Rb3Ce3CrSe8 in R-3m; r2SCAN+rVV10; main component Vzz of the EFG tensor at Rb -5.80 ×10²¹ V/m²; EFG asymmetry parameter η at the Rb site 0.12; magnitude of e²qQ/h at the Rb site 18.7 MHz; highest zero-field quadrupole resonance frequency of the Rb nuclei 9.39 MHz; main component Vzz of the EFG tensor at Cr -0.95 ×10²¹ V/m²; EFG asymmetry parameter η at the Cr site 0.00
HfSnS3 in P21/m; r2SCAN+rVV10 shifted to the HSE06 gap; nc(589 nm) 2.93; refractive index for 589 nm light polarised parallel to the b-axis 3.57; refractive index at 589 nm normal to the bc plane 4.19
CoY₂Sb in P2₁/m, monoclinic; DFT (r2SCAN); maximum spin moment within an atomic sphere 1.61 μ_B
Ca₂TlCs₂Cl₇ in I4/mmm, tetragonal; r2SCAN+rVV10; electron effective mass in the ab plane 0.86 m₀; conduction-band effective mass along c 1.9 m₀
Ti4Sb2N in I4/mmm; DFT (r2SCAN); mean Bader charge on titanium atoms 1.26 e; mean Bader charge on antimony atoms -1.55 e; mean Bader charge on nitrogen atoms -1.94 e
PdAg₂F₄ in I4/mmm, tetragonal; r2SCAN shifted to the HSE06 gap; direct absorption onset at α = 1 μm⁻¹ 3.87 eV; calculated blueshift of the absorption onset from the bandgap 0.57 eV; direct absorption onset at α = 10 μm⁻¹ 3.97 eV; direct optical absorption coefficient α at λ = 589 nm 0.00 per μm; ideal solar cell efficiency η (thickness L = 0.5 μm, direct absorption) 0.2 %
ZnPtRhFe in F4̄3m, cubic; DFT (r2SCAN); magnetic moment on the iron atom 3.45 μ_B; magnetic moment on the rhodium atom 0.64 μ_B; magnetic moment on the platinum atom 0.31 μ_B
InTlP₂S₇ in C2, monoclinic; r2SCAN+rVV10; calculated bandgap energy 2.2 eV
PtLaF₇ in P2₁/c, monoclinic; DFT (r2SCAN); shear elastic modulus 22.6 GPa; Young modulus 57.2 GPa; Poisson's coefficient ν 0.27; volumetric mass density 5.46 g/cc; bulk modulus 37.5 GPa; A^U 3.8
Hf3Ti2Cu3 in Immm; DFT (r2SCAN); minimum Ti–Cu interatomic distance 2.67 angstrom; minimum Hf–Cu interatomic distance 2.77 angstrom
Nb₃CuRbCl₉ in P1̄, triclinic; hybrid DFT (HSE06); calculated smallest direct gap 1.61 eV; calculated band gap with SOC 1.52 eV
Zn₄RuY₂ in P4/nmm, tetragonal; DFT (r2SCAN); λ at the reflectance dip 530 nm; R_min at the reflectivity dip 51 %
C₁₆H₁₀BrNO₂ in P1̄, triclinic; r2SCAN+rVV10; C24 0.4 GPa; C25 0.1 GPa; C26 1.2 GPa; C34 -0.2 GPa; C35 2.9 GPa; C36 -2.3 GPa
Sc₆PSe₂S₃ in C2/m, monoclinic; DFT (r2SCAN); ρλ along the worst axis 30.1 ×10⁻¹⁶ Ω m²
ZnAu₆Pt in I4/mmm, tetragonal; DFT (r2SCAN); imaginary part of the dielectric constant due to interband transitions at 0.5 eV 76; imaginary part of the dielectric constant due to interband transitions at 0.75 eV 18; imaginary part of the dielectric constant due to interband transitions at 1 eV 6.9; imaginary part of the dielectric constant due to interband transitions at 1.25 eV 7.9; imaginary part of the dielectric constant due to interband transitions at 1.5 eV 13; imaginary part of the dielectric constant due to interband transitions at 2 eV 13
VTiCrO₆ in P4₂nm, tetragonal; r2SCAN+U; average electron effective mass 1.90 m₀